First-principles data

| Formula | Space group | Case | Theory | Remark | Defect formation energy ΔHD,q (q = +2, EF = EV) [eV] | Defect formation energy ΔHD,q (q = +1, EF = EV) [eV] |
|---|---|---|---|---|---|---|
| Ge4Se3S | P-1 | Zr on Ge's site, site 2i at 0.24 0.62 0.62, in the growth that favours it most | r2SCAN+rVV10 with HSE06 band edges | further charges may be stable | 1.10 | 1.65 |